Calculated properties

compound; space group; theory; remark; relative energy E_rel (reference: P-4m2 structure) [meV atom⁻¹]
GaAlN2; I-42d; HSE06; doubtful: it includes the strain energy of another functional's geometry; -2.17
tetragonal ordered Mg0.5Zn0.5Se; I-42d; WC; doubtful: it includes the strain energy of another functional's geometry; -5.36
chalcopyrite GaAlAs2; I-42d; r2SCAN; -; -0.37
rhombohedral ordered Ga0.5Al0.5P; R3m; r2SCAN; -; -1.05
tetragonal ordered In0.5Al0.5Sb; I-42d; PBEsol+D3; doubtful: it includes the strain energy of another functional's geometry; -10.27
orthorhombic BeZnTe2; Pmc2_1; WC; doubtful: it includes the strain energy of another functional's geometry; 1.50
trigonal ordered CdS0.5Se0.5; P3m1; SCAN; doubtful: it includes the strain energy of another functional's geometry; 0.99
tetragonal ordered Ga0.5Al0.5Sb; I-42d; r2SCAN+D3(BJ); doubtful: it includes the strain energy of another functional's geometry; -3.03
trigonal ordered Mg0.5Cd0.5S; P3m1; MACE-MPA-0 (machine-learned potential); -; -0.41
Al2CO; I-42d; WC; doubtful: it includes the strain energy of another functional's geometry; 0.02
BeHgS2; I-42d; WC; doubtful: it includes the strain energy of another functional's geometry; -52.06
CuPt-type In0.5Ga0.5P; -; GFN1-xTB (tight binding); -; 8.32